SrPd4Pt in Cmmm | MACE-MPA-0 (machine-learned potential) | transverse speed of sound in a polycrystal 2.125 km/s | elastic Debye temperature 264.0 K
(10-10)-oriented 4H-Ge surface, 13.9 Å film, hydrogen-capped | HSE | calculated smallest direct gap 1.247 eV
ordered AlSe0.5S0.5 in R3m, no. 160, nanosheet, 1 layer | PET-MAD-S 1.6 (machine-learned potential) (remark: doubtful: it includes the strain energy of another functional's geometry) | formation energy -0.91 eV per atom
(010)-oriented Ba2SrSi6 surface in C2/m, no. 12, 8.0 Å film | LDA (remark: doubtful: it includes the strain energy of another functional's geometry) | surface energy 0.79 J/m²